DFT results

Task: estimate the LAK on r2SCAN geometries result for an O atom (bonded to 3 In and 1 Ga; 3.72 Å from the defect) at interstitial H (charge +1; as a hydroxyl; nearest metals In at 2.5 Å, In at 2.7 Å, Ga at 2.7 Å, In at 2.7 Å and In at 2.9 Å) in amorphous indium gallium oxide with an atomic In:Ga ratio of 2:1 (remark: such values missed their lab check; a learned potential made the glass).
Answer: ¹⁷O quadrupole coupling constant (C_Q) -2.55 MHz